crystal  symmetry  case  functional  result
Nb$_5$B$_2$As  No. 69  -  DFT (r2SCAN)  unit cell dimension a 8.861 Å; lattice parameter b 8.861 Å; unit-cell parameter c 11.65 Å
Cu$_{11}$CdAs$_4$S$_{12}$Se$_4$  No. 8  -  DFT (r2SCAN)  unit cell dimension a 13.09 Å; lattice parameter b 15.28 Å; unit-cell parameter c 7.664 Å
L21 AlCo$_2$Ti  -  Cd$_{\mathrm{Al}}$ center, 1 in 8  DFT (r2SCAN)  unit cell dimension a 5.823 Å; average distance from the dopant site to its 8 nearest neighbors 2.602 Å; ΔV/V (per-atom volumes) 1.242 %
Hf2Zn  I4/mmm  Ti substituting for Hf, 1 in 18  DFT (r2SCAN)  unit cell dimension a 3.220 Å; unit-cell parameter c 11.19 Å; average distance from the dopant site to its 12 nearest neighbors 3.021 Å; ΔV/V (per-atom volumes) -0.928 %
Ga$_2$Co$_3$La  No. 191  Zn$_{\mathrm{Ga}}$ center, 1 in 12  DFT (r2SCAN)  unit cell dimension a 8.949 Å; unit-cell parameter c 4.049 Å; average distance from the dopant site to its 6 nearest neighbors 2.554 Å; ΔV/V (per-atom volumes) 0.354 %
Al$_2$La$_6$NO  No. 225  -  DFT (r2SCAN)  unit cell dimension a 10.13 Å
K2NiF4-type dicalcium silicate  -  Sc$_{\mathrm{Ca}}$ center, 1 in 18  DFT (r2SCAN)  unit cell dimension a 3.560 Å; unit-cell parameter c 11.63 Å; average distance from the dopant site to its 9 nearest neighbors 2.467 Å; ΔV/V (per-atom volumes) -0.458 %
PbFrF$_3$  No. 161  -  DFT (r2SCAN)  unit cell dimension a 6.912 Å; unit-cell parameter c 16.40 Å
AlTi$_3$C  No. 166  Cr$_{\mathrm{Al}}$ center, 1 in 7  DFT (r2SCAN)  unit cell dimension a 5.886 Å; unit-cell parameter c 7.212 Å; average distance from the dopant site to its 12 nearest neighbors 2.878 Å; ΔV/V (per-atom volumes) -0.293 %
Hf$_3$Sc$_5$N$_8$  No. 166  As$_{\mathrm{N}}$ center (next to 3 Hf and 3 Sc), 1 in 16  DFT (r2SCAN)  unit cell dimension a 6.466 Å; unit-cell parameter c 15.84 Å; average distance from the dopant site to its 6 nearest neighbors 2.439 Å; ΔV/V (per-atom volumes) 4.522 %
In2AlPAs2  P3m1  -  DFT (r2SCAN)  unit cell dimension a 4.166 Å; unit-cell parameter c 20.47 Å
IrAgCs$_2$Cl$_6$  No. 225  -  DFT-PBEsol  unit cell dimension a 10.05 Å